With r2SCAN, we obtain for TlTaO3 in Pm-3m (remark: with most of the surface rearranged) a Wulff-shape surface energy Σγ_hkl A$_{hkl}$/ΣA_hkl of 0.49 J/m², a Wulff area fraction of the main facet family of 100 %, a flatness of the crystal's equilibrium form of 1, an elongation of the equilibrium morphology of 1, an equilibrium morphology sphericity of 0.95 and a formation energy of a 5-nanometer particle of -2.331 eV/atom. Calculations on the (011) surface of Co8Ge3As5 in Pm (slab: large) with r2SCAN yield a hydrogen adsorption energy calculated with the r²SCAN functional of -0.39 eV, a sulfur adsorption energy calculated with the r²SCAN functional of -1.27 eV and a r²SCAN adsorption energy difference ΔE_H* − ΔE_S* of 0.88 eV. With PBEsol, we obtain for Ni2Ge in P21/m a volume per atom of 12 Å³/atom. Calculations on NaBiTiO4 in Pca21 with r2SCAN+rVV10 yield a conduction-band effective mass of 1.36 m₀. With r2SCAN, we obtain for a (210)-oriented Sc$_5$Pt$_2$In$_4$ surface in Pbam a specific surface energy of 1.4 J/m². With r2SCAN, we obtain for La3InHf5Se3S10 in C2/m a B$_0$ of 47 GPa. Calculations on LuMn2SiN in Cmcm with r2SCAN yield a mass density of 7.96 g/cm³, an energy above the convex hull of competing phases of 172 meV atom⁻¹, a cohesive energy of 4.91 eV/atom and a N(E$_F$) of 0.31 per eV per atom. With r2SCAN+U, we obtain for ZnFe$_7$Si$_4$O$_{16}$ in P2$_1$/c a formation energy per atom of -2.2 eV/atom. Calculations on TiAl$_{12}$ in I4/m with r2SCAN yield a mass density of 2.99 g/cm³, an energy above the convex hull of competing phases of 26 meV atom⁻¹, a cohesive energy of 3.79 eV/atom and a N(E$_F$) of 0.41 per eV per atom. Calculations on pyrite-type iron diselenide with r2SCAN+rVV10 yield a B$_0$ of 130 GPa. As measured, FeSe2 (marcasite, Pnnm) has a bulk modulus of 114.1 GPa (single crystal, 298 K, third-order Birch-Murnaghan fit, K0' fixed at 4.6, single-crystal X-ray diffraction). Calculations on a (11$\bar{2}$2)-oriented Ca$_6$NiCu$_5$As$_6$ surface in P$\bar{6}$2m with RPBE yield an E$_{ads}$(C) from RPBE of 3.22 eV. Calculations on BaAl$_2$Si$_4$S$_{12}$ in P4/mcc with r2SCAN+rVV10 yield a magnetic moment of 0.0 Bohr magnetons per atom.